Task: estimate the PBEsol result for the band of the antisymmetric C-H stretch of CH3 bonded to N (the lower in wavenumber of 2 such; 7 modes per cell) at the reacting site before the step O-Mo(NMe2)3* → O-MoH(NMe2)2* + MeN=CH2 (earlier: Mo(NMe2)4 binds at O-H and loses NMe2 as HNMe2) on α-cristobalite SiO2(101) surface with 4.9 single silanol groups per nm² (1.6 nm² cell).
Answer: average length of the stretching bonds 1.109 Å